{"formula": "SiH₂Cl₂ + GeH₂ → GeH₃SiHCl₂ (insertion, gas phase)", "xc": "ωB97X-D3(BJ)", "Si-H distance (broken bond, in the product) [Å]": 3.22, "Si-H Mayer bond order (broken bond, in the product)": 0.00, "Si-Ge distance (new bond in the product) [Å]": 2.36, "Si-Ge Mayer bond order (new bond in the product)": 0.96, "Ge-H distance (new bond in the product) [Å]": 1.54, "Ge-H Mayer bond order (new bond in the product)": 0.95}
{"formula": "SiH(CH₃)₃ + SiH₄ → SiH₂(CH₃)₂ + SiH₃CH₃ (gas-phase ligand exchange)", "xc": "ωB97X-D3(BJ)", "Si-H distance (new bond in the first product) [Å]": 1.49, "Si-H Mayer bond order (new bond in the first product)": 0.95, "Hirshfeld charge on the Si in the first product [e]": 0.34, "Si-C distance (new bond in the second product) [Å]": 1.87, "Si-C Mayer bond order (new bond in the second product)": 1.10, "Hirshfeld charge on the Si in the second product [e]": 0.31}
{"formula": "the intermediate in the aqueous oxidation of the Si-H bond of SiH(GeH3)2-H (a cluster model of SiGe) by ClO⁻", "case": "3 further explicit waters, etchant at 1 mol/L, multistep oxidation; at this point: adduct", "xc": "B3LYP-D4/C-PCM", "Si-H distance (bond to the leaving group) [Å]": 1.490, "Si-O distance (new bond) [Å]": 1.935, "angle between the new bond and the bond to the leaving group [degrees]": 90}
{"formula": "second transition state in the aqueous cleavage of the Si-H bond of Si(SiH3)2F-H (a cluster model of silicon) by OH⁻ with N(CH3)4⁺", "case": "3 further explicit waters, etchant at 1 mol/L, its parts already together, associative path; at this point: Si-H breaks and 2 H transfers", "xc": "B3LYP-D4/C-PCM", "Si-H distance (bond to the leaving group) [Å]": 2.095, "magnitude of the imaginary frequency [cm-1]": 879}
{"formula": "intermediate in the aqueous oxidation of the Si-H bond of SiH2(NH2)-H (a cluster model of hydrogen-rich nitride or polysilazane) by H2O2", "case": "3 further explicit waters, etchant at 1 mol/L, multistep oxidation; at this point: adduct", "xc": "B3LYP-D4/C-PCM", "Si-H distance (bond to the leaving group) [Å]": 1.483, "Si-O distance (new bond) [Å]": 1.795, "angle between the new bond and the bond to the leaving group [degrees]": 96}
{"formula": "the product complex of the gas-phase ligand exchange SiH3N(CH3)2 + BBr3 → SiH2BrN(CH3)2 + BHBr2", "case": "singlet", "xc": "ωB97X-D3(BJ)", "Si-H distance (bond that the reaction breaks) [Å]": 3.83, "Si-H Mayer bond order (bond that the reaction breaks)": 0.00, "B-Br distance (bond that the reaction breaks) [Å]": 4.64, "B-Br Mayer bond order (bond that the reaction breaks)": 0.00, "Si-Br distance (bond that the reaction forms) [Å]": 2.22, "Si-Br Mayer bond order (bond that the reaction forms)": 1.13}
{"formula": "intermediate in the aqueous cleavage of the Si-H bond of SiH(GeH3)(OH)-H (a cluster model of SiGe) by water", "case": "3 further explicit waters, in pure water, associative path; at this point: adduct", "xc": "B3LYP-D4/C-PCM", "Si-H distance (bond to the leaving group) [Å]": 1.490}
{"formula": "the transition state of the gas-phase ligand exchange NbH3Cp2 + SiH2Cl2 → NbH2Cp2Cl + SiH3Cl", "case": "singlet path", "xc": "ωB97X-D3(BJ)", "Si-H distance (forming bond) [Å]": 1.48, "Si-H Mayer bond order (forming bond)": 0.76}
{"formula": "intermediate in the aqueous oxidation of the Si-H bond of Si(SiH3)(OH)2-H (a cluster model of silicon) by H2O2 with NH3", "case": "3 further explicit waters, etchant at 1 mol/L, its parts already together, multistep oxidation; at this point: adduct", "xc": "B3LYP-D4/C-PCM", "Si-H distance (bond to the leaving group) [Å]": 1.496}
{"formula": "TS of the protolysis SiHCl₃(g) + HBr(g) → SiBrCl₃(g) + H₂(g)", "case": "S = 0 pathway", "xc": "ωB97X-D3(BJ)", "Si-H distance (breaking bond) [Å]": 1.66, "Si-H Mayer bond order (breaking bond)": 0.46, "H-Br distance (breaking bond) [Å]": 1.81, "H-Br Mayer bond order (breaking bond)": 0.30, "Si-Br distance (forming bond) [Å]": 2.60, "Si-Br Mayer bond order (forming bond)": 0.66}